Task: estimate the DFT-PBEsol result for trigonal cadmium mercury tin selenide CdHg3Sn4Se4 in P3m1.
Answer: enthalpy of mixing ΔH_mix from the P3m1 end members HgSnSe and CdSnSe 1.263 meV/atom